Computed values

Formula, Space group, System, Theory, Remark, Result
siderite (iron(II) carbonate), -, -3% uniaxial strain along [1-100], PET-OMat-S (machine-learned potential), -, E_strain 4.581 meV atom⁻¹; applied uniaxial stress (σ > 0 for tension) -4.650 GPa
SnMgO₂, P4mm, -, GGA-PBEsol, doubtful, harmonic mean of the directional hole effective masses 1.635 m0